orthorhombic Cs<sub>2</sub>Te<sub>2</sub> [Cmce, orthorhombic] by r2SCAN+rVV10 => energy of formation -1.07 eV per atom
triclinic Ca<sub>10</sub>O<sub>25</sub>V<sub>6</sub> [P1, triclinic] by DFT (r2SCAN) => energy of formation -3.10 eV per atom
Lu4Si6P3N17 [Cm] by DFT (r2SCAN) => energy of formation -1.31 eV per atom
monoclinic Cl<sub>3</sub>CoO<sub>2</sub>P [P2<sub>1</sub>/c, monoclinic] by r2SCAN+U+rVV10 => energy of formation -1.38 eV per atom
trigonal As<sub>3</sub>BiO<sub>9</sub> [P-3m1, trigonal] by DFT (r2SCAN) => energy of formation -1.30 eV per atom
tetragonal AlBa<sub>2</sub>LiSi<sub>2</sub> [P-4m2, tetragonal] by r2SCAN+rVV10 => energy of formation -0.47 eV per atom
ThIBr3 [C2/m, no. 12] by HSE06+D3 => energy of formation -1.75 eV per atom
La16Ti15ReGe16 [I-42m] by DFT (r2SCAN) => energy of formation -0.72 eV per atom